First-principles data

[DFT-r2SCAN] tetragonal Zr4IrGa [#97]: G = 42 GPa, Young modulus = 113 GPa
[DFT-r2SCAN] NbVCr [Imma]: G = 82 GPa, Young modulus = 217 GPa
[r²SCAN+U] monoclinic Li3Fe(BO3)2 [#14]: G = 54 GPa, Young modulus = 137 GPa
[DFT-r2SCAN] triclinic Sr3Ga2O6 [#2]: G = 32 GPa, Young modulus = 82 GPa
[DFT-r2SCAN] cubic TaMn3 [#225]: G = 66 GPa, Young modulus = 165 GPa
[DFT-r2SCAN] NaCl-type SrTe: G = 22 GPa, Young modulus = 56 GPa
[r²SCAN+rVV10] Ca2C3 [C2/m]: G = 46 GPa, Young modulus = 117 GPa
[DFT-r2SCAN] tetragonal Mo2Si [#140]: G = 129 GPa, Young modulus = 332 GPa
[r²SCAN+U] mullite-type Bi2Fe4O9: G = 45 GPa, Young modulus = 116 GPa
[DFT-r2SCAN] C15 HfCr2, spin-paired calculation: G = 72.5 GPa, Young modulus = 194 GPa
[DFT-r2SCAN] tetragonal Sc2IrO6 [#136]: G = 77 GPa, Young modulus = 205 GPa
[DFT-r2SCAN] MnCo4Ga5 [P4/mmm]: G = 75 GPa, Young modulus = 194 GPa
[r²SCAN+rVV10] Cd2SnSe4 [I-4]: G = 16 GPa, Young modulus = 42 GPa
[r²SCAN+D4] rhombohedral Ge3Te4 [#166]: G = 8 GPa, Young modulus = 22 GPa
[r²SCAN+rVV10] B1 YN: G = 131 GPa, Young modulus = 314 GPa
[DFT-r2SCAN] orthorhombic Cu2GeTeS2 [#44]: G = 33 GPa, Young modulus = 86 GPa